Simulation summary

Task: estimate the harmonic transition-state theory on RPBE//rev-vdW-DF2 result for ligand elimination from Mo((CH<sub>3</sub>)<sub>3</sub>CN)2Cl<sub>2</sub>* to Mo((CH<sub>3</sub>)<sub>3</sub>CN)Cl<sub>2</sub>* + (CH<sub>3</sub>)<sub>3</sub>CN* on the Cl-covered (6.8 per nm²) (110) face of molybdenum (cell cross-section 1.75 nm^2) (remark: a ligand has nearly left the adsorbed molecule; may be too fast, as any rise to the separated fragments isn't counted; the reactant is unbound in this method, so this means little).
Answer: lg(k<sub>fwd</sub>/s⁻¹) at 200 °C 1.7, lg(k<sub>fwd</sub>/s⁻¹) at 300 °C 3.6 and lg(k<sub>fwd</sub>/s⁻¹) at 400 °C 4.9